Compound, Space group, System, measured, Theory, Remark, Result
beta-gallium oxide, "C2/m, no. 12", -, "band gap 4.85 eV (β, approximate)", vdW-DF2, -, calculated energy gap 2.22 eV
tetragonal tungsten disilicide, -, "(100) surface, t_film = 6.5 Å", WSi2 (I4/mmm): work function 4.62 eV, WC, -, work function Φ 5.00 eV
tungsten chromium silicide WCrSi4, "Cmmm, no. 65", "(100) surface, t_film = 4.4 Å", -, DFT-PBE, doubtful, work function Φ 4.57 eV
ordered Sc0.5Al0.5N, "P4/mmm, no. 123", "(110) surface, t_film = 12.8 Å", -, hybrid DFT (HSE06), -, electron affinity (EA) 1.83 eV
layered hexagonal aluminum nitride, "P6_3/mmc, no. 194", "neutral interstitial lithium atom, 32-atom supercell, N-rich conditions", -, MACE-MPA-0 (machine-learned potential), -, energy of formation 1.24 eV
molybdenum vanadium sulfide MoVS4, "P-6m2, no. 187", "tungsten atom occupying a molybdenum lattice site, 1 of 4 replaced", -, PBE+D3(BJ), -, density of states within about 0.4 eV of the Fermi energy 0.293 states/eV per atom; spin polarisation of the electronic states near the Fermi level -19.19 %; M_tot per cell 2.995 Bohr magnetons; highest spin moment of any atom 0.695 Bohr magnetons
LiSbSeS, "Cc, no. 9", -, -, DFT-PBEsol, -, ΔE_f -0.69 eV/atom
ordered Hf0.5Ti0.5N, "P-6m2, no. 187", "neutral interstitial boron atom, 36-site supercell", -, DFT-PBE, -, largest displacement of a host atom 0.588 Å
Ge2SbGaTe5, P3m1, "Cd substituting for Ga, 1 in 4", -, DFT-PBEsol, -, density of states within about 0.4 eV of the Fermi energy 0.336 states/eV per atom
rock-salt barium selenide, -, "(110) surface, t_film = 4.7 Å", -, DFT (r2SCAN), doubtful: it includes the strain energy of another functional's geometry, surface energy σ 0.55 J/m^2
MoPBr, "P6_3mc, no. 186", "2D form, 4 layers thick", -, PET-MAD-S 1.6+D3(BJ) (machine-learned potential), -, energy of cleavage 0.59 J/m^2
Ga4AsPSb2, "Pm, no. 6", -, -, DFT-PBE, -, cell volume per atom 25.9 A^3/atom